Computed values

Within r2SCAN+rVV10, the reaction F* + H* → HF (ligand's removal by adsorbed hydrogen; following HF → F* + H*) on unpassivated Co(0001) surface (lateral cell area of 0.84 nm²) is found to have a Bader charge on the reacting F atom in the transition state of -0.66 e and a Bader charge on the reacting H atom in the transition state of 0.08 e.
K migration by the vacancy mechanism in TaC (Fm-3m) (on Ta's site, paired with a vacancy of Ta, rich limits set by the pure elements or spontaneous vacancies, ignoring other compounds) was studied in RPBE on r2SCAN geometries (remark: the same calculation in r2SCAN missed its lab check; diffusion in real samples may be far faster), where its diffusion activation energy at the equilibrium vacancy concentration under Ta-rich conditions equals 7.66 eV and its diffusion activation energy at the equilibrium vacancy concentration under C-rich conditions equals 7.25 eV.
H_O (one H on an O site) in amorphous In-Al-Zn oxide with In:Al:Zn = 3:1:2 (site-averaged value) was studied in HSE06 (relaxed in HSE06) + transition-state theory with r2SCAN prefactors (remark: a learned potential made the glass; not checked against measurements; in r2SCAN it would probably ionise first at some sites), where its log10 of the jump rate in Hz at 100 °C, lowest-barrier H hop between metal neighbours, charge state +1 equals -5.0, its log10 of the jump rate in Hz at 250 °C, lowest-barrier H hop between metal neighbours, charge state +1 equals 0.3 and its log10 of the jump rate in Hz at 400 °C, lowest-barrier H hop between metal neighbours, charge state +1 equals 3.2.
SiH$_{3}$CH$_{3}$ adsorbed on the (100) face of CoSi terminated by both cobalt and silicon and already bearing 13.7 silicon adatoms per square nanometer (lateral cell area: 1.17 nm²) was studied in r2SCAN+rVV10//rev-vdW-DF2 (remark: the same calculation in rev-vdW-DF2 missed its lab check on clean surfaces; it may split as it lands; the slab's lower magnetic state isn't used; it binds differently on the clean surface), where its ΔE$_{ads}$ relative to the clean surface (positive = weaker adsorption) equals 1.15 eV.
CH$_{3}$CH$_{2}$I* dissociation to CH$_{3}$CHI* + H* on F/Mo(110) with 10.7 F atoms/nm² (lateral cell area: 1.12 nm²) was studied in r2SCAN+rVV10//rev-vdW-DF2 (remark: the same calculation in rev-vdW-DF2 missed its lab check on clean surfaces' barriers; the layer has a lower arrangement that the search missed; the layer rearranges into a higher form than its reference, and a lower one may exist; the clean surface's value is doubtful), where its transition-state destabilization relative to the clean surface, both energies referenced to the gas (positive = less stable) equals 1.35 eV.
S diffusion along the Rh Σ5(001) twist GB (fcc) was studied in RPBE (remark: the same calculation in r2SCAN missed its lab check), where its migration energy of the S–vacancy pair on Rh sites along [310] equals 0.82 eV, its migration energy of the S–vacancy pair on Rh sites along [-130] equals 0.85 eV, its barrier to sulfur migration by an interstitial or interstitialcy mechanism along [310] equals 0.89 eV and its barrier to sulfur migration by an interstitial or interstitialcy mechanism along [-130] equals 0.87 eV.
The Al–Li complex (Al$_{Si}$–Li$_{i}$) in α-quartz SiO$_{2}$ (P3$_{2}$21) (charge -1, spin 1/2, about C1 symmetry, nucleus: O with 2 Si at 1.60 to 1.63 Å, 3.34 Å from the atom with the most spin) was studied in DFT-HSE06 (remark: this charge is never the stable one), where its isotropic ¹⁷O HFCC equals -98.7 MHz, its axial component of the ¹⁷O hyperfine tensor, (A∥ − A$_{iso}$)/2 equals -4.60 MHz, its nuclear quadrupole coupling constant of ¹⁷O equals -5.89 MHz, its EFG asymmetry parameter η equals 0.05, its spin-up minus spin-down electron count in the atom's Voronoi cell equals 0.064 electrons and its spin-up minus spin-down s occupation in the atom's PAW sphere equals 0.010 electrons.
Within DFT-r2SCAN, substitutional O on the Sb site at the Al-core 90° Shockley partial in AlSb (F-43m) (Burgers vector 1/6⟨112⟩, line along ⟨110⟩, glide plane (111), core structure: glide set, with the double-period reconstruction, one defect per 17.5 Å of line) (remark: this method missed its lab check in Si; the core shifts or is rebuilt, so it depends on the defects' spacing) is found to have a binding energy to the dislocation in charge state 0 (positive = attractive) of 1.13 eV.